According to transition-state theory on r2SCAN+rVV10, the reaction O-H* + HfCl4 → O-HfCl3* + HCl at a full inhibitor layer of 3-hexyne (bound by hexyne + H* → C6H11*; 3.1 per nm²) on H/O/TiN(111) with a full O layer on the next-layer N sites and an H:O ratio of 1:3, H sitting on O (1.62 nm² cell, gas at 10 Pa) (remark: not checked against measurements; from a constrained structure, not a true saddle; the separated products may be too high; the true top may be higher; with estimated vibrations) has a base-10 logarithm of the per-site net rate in s⁻¹ at 150 °C, assuming no competing reactions of -13.9, a base-10 logarithm of the per-site net rate in s⁻¹ at 250 °C, assuming no competing reactions of -11.6 and a base-10 logarithm of the per-site net rate in s⁻¹ at 350 °C, assuming no competing reactions of -10.0.
At the transition-state theory on optB88-vdW//r2SCAN+rVV10 level, the reaction [C8H17O3P]H* + HfCl4 → [C8H17O3P]HfCl3* + HCl at a full inhibitor layer of octylphosphonic acid (bound by OctPO3H2 + NH2* → PC8H18O3* + NH3; 4.3 per nm²) on amorphous Si₃N₄ film surface with NH₂ and NH site densities of 4.3 and 4.3 nm⁻², respectively (1.16 nm² cell, gas at 10 Pa) (remark: not checked against measurements; a chelated product may be lower; from a constrained structure, not a true saddle; its edge-sharing tetrahedra may be unusually reactive; one patch of a glass that a learned potential made; the slab has a lower form; the top may be a constrained point on the way into the layer; with estimated vibrations) shows a base-10 logarithm of the per-site net rate in s⁻¹ at 150 °C, assuming no competing reactions of -15.8, a base-10 logarithm of the per-site net rate in s⁻¹ at 250 °C, assuming no competing reactions of -13.1 and a base-10 logarithm of the per-site net rate in s⁻¹ at 350 °C, assuming no competing reactions of -11.2.